DFT results

We ran WC on κ-Fe3AlC in Pm-3m and found that its calculated energy band gap is 0.00 eV.

When ZnMg3O4 in No. 166 (+0.5% uniaxial strain parallel to [0001]) is calculated with PBEsol, the calculated energy band gap is 3.22 eV.